DFT results

| formula | symmetry | case | functional | electronic DOS in a window of about ±0.4 eV centered on the Fermi energy [states/eV per atom] |
|---|---|---|---|---|
| AlPt13Pd2 | Amm2 | close pair | BEEF-vdW | 1.239 |
| monoclinic Ge5S6 | C2/m, No. 12 | - | DFT (LDA) | 0.348 |
| La2Rh3ZnSi4 | P-4m2 | neutral Si vacancy (site 2 of 3), 40-atom cell | r2SCAN+SOC | 0.600 |
| rhombohedral Rh3SnSr2 | R-3m, No. 166 | Sn_Rh (q = 0), supercell size: 24 atoms | DFT-HSE06 | 0.376 |